Computed values

Calculations on Bi diffusing by the vacancy mechanism in TaC (No. 225) (on Ta's site, paired with a vacancy of Ta, rich limits set by the pure elements or spontaneous vacancies, ignoring other compounds) with optB86b-vdW on r2SCAN geometries (remark: the same calculation in r2SCAN missed its lab check; a saddle isn't fully relaxed; diffusion in real samples may be far faster) yield an activation energy of diffusion with equilibrium vacancies, Ta-rich of 7.96 eV and an activation energy of diffusion with equilibrium vacancies, C-rich of 7.36 eV. With optB86b-vdW on r2SCAN geometries, we obtain for Be diffusing by the vacancy mechanism in AuAl₂ (No. 225) (on Al's site, paired with a vacancy of Al, rich limits set by the pure elements or spontaneous vacancies, ignoring other compounds) (remark: the same calculation in r2SCAN missed its lab check; diffusion in real samples may be far faster) an activation energy of diffusion with equilibrium vacancies, Au-rich of 2.21 eV and an activation energy of diffusion with equilibrium vacancies, Al-rich of 2.87 eV. With PBEsol on r2SCAN geometries, we obtain for Ga diffusing by the vacancy mechanism in OsAl (No. 221) (on Al's site, paired with a vacancy of Al, rich limits set by the pure elements or spontaneous vacancies, ignoring other compounds) (remark: the same calculation in r2SCAN missed its lab check; an upper bound; diffusion in real samples may be far faster) an activation energy of diffusion with equilibrium vacancies, Os-rich of 5.99 eV and an activation energy of diffusion with equilibrium vacancies, Al-rich of 6.69 eV. Calculations on Ir diffusing by the vacancy mechanism in TiSi₂ (No. 70) (on Ti's site, paired with a vacancy of Ti, axes a < b < c, rich limits set by the pure elements or spontaneous vacancies, ignoring other compounds) with DFT (r2SCAN) (remark: this method missed its lab check; an upper bound; diffusion in real samples may be far faster) yield an activation energy of diffusion with equilibrium vacancies, Ti-rich of 7.71 eV and an activation energy of diffusion with equilibrium vacancies, Si-rich of 6.13 eV. With PBEsol on r2SCAN geometries, we obtain for Be migration by the vacancy mechanism in VN (P-6m2) (on N's site, paired with a vacancy of N, rich limits set by the pure elements or spontaneous vacancies, ignoring other compounds) (remark: the same calculation in r2SCAN missed its lab check; a structure wasn't relaxed in its final electronic state; diffusion in real samples may be far faster) an activation energy of diffusion with equilibrium vacancies, V-rich of 3.16 eV and an activation energy of diffusion with equilibrium vacancies, N-rich of 5.92 eV. With RPBE on r2SCAN geometries, we obtain for vacancy-mediated Ta diffusion on the Ti sublattice in Ti₂CN (No. 141) (an ordered alloy) (remark: the same calculation in r2SCAN missed its lab check; diffusion in real samples may be far faster) a diffusion activation energy at the equilibrium vacancy concentration, bulk Ti reference of 9.62 eV. With optB86b-vdW on r2SCAN geometries, we obtain for Rh diffusing by the vacancy mechanism in Ru (No. 194) (on Ru's site, paired with a vacancy of Ru) (remark: the same calculation in r2SCAN missed its lab check on differences between solutes) a Q with thermal equilibrium vacancies of 5.12 eV and an extrinsic diffusion activation energy (fixed vacancy concentration) of 2.19 eV.